1. Sc4IrNi2Zn in R-3m, no. 166, uniaxial strain ε = -1% along [1-100]: PBEsol density of states within about 0.2 eV of the Fermi level 0.619 states/eV per atom, energy relative to the unstrained cell 0.740 meV/atom, uniaxial stress, positive in tension -1.433 GPa
2. CuAg3Mo2Te8 in F222, +2% biaxial strain in the (010) plane: CAM-B3LYP calculated band gap 2.9 eV
3. LiCdBN2 in I-4m2, no. 119: TASK mean electron effective mass 0.47 m_e
4. ordered CoGa0.75Al0.25 in R-3m, no. 166: PBEsol volume 11 Å³/atom
5. Ga7P2As3Sb2 in R3m, no. 160: LDA (remark: doubtful: it includes the strain energy of another functional's geometry) formation energy -0.2 eV/atom
6. Cu2InAlS2Se2 in P1, no. 1, at 6 gigapascals: SCAN0 calculated band gap 3.0 eV
7. Pt3Ag in Pmm2, no. 25: PBEsol formation energy 0.1 eV/atom
8. ordered VSe0.25Te1.75 in P3m1, no. 156: rev-vdW-DF2 formation energy -0.3 eV/atom
9. hcp elemental gallium: r2SCAN density 6.459 g/cm³, mean distance to the nearest neighbour 2.882 Å, lattice constant a 2.882 Å, lattice constant c 4.986 Å, shortest distance from Ga to another atom 2.882 Å; vs expt.: Ga (orthorhombic, Cmce): density = 5.9 g/cm³ (293 K)
10. CoPd2 in C2/m, no spin: HSE06 (remark: doubtful: it includes the strain energy of another functional's geometry) energy relative to the ferromagnetic start 2117 meV per Co atom
11. Pd2In in C2/m, no. 12: PBEsol elastic Debye temperature 289.3 K
12. InB4N5 in Imm2, no. 44: PBEsol hole mass (harmonic mean over directions) 1.009 m_e, median energy of the optical transitions 9.681 eV
13. AuAg in I41/amd, no. 141, relaxed from I41/amd: BEEF-vdW bulk modulus 95 GPa
14. Ta2Pd in I4/mcm, no. 140: PET-OMat-S (machine-learned potential) bulk modulus 204 GPa
15. Mg4ZnHgAs4 in P3m1, no. 156, uniaxial strain ε = -4.5% along [0001]: TPSS median energy of the optical transitions 2.953 eV, energy relative to the unstrained cell 12.44 meV/atom, uniaxial stress, positive in tension -3.861 GPa
16. SrCaIrAuIn4 in P1, no. 1, +2% isotropic strain within the (001) plane: HSE06 density of states within about 0.4 eV of the Fermi level 0.394 states/eV per atom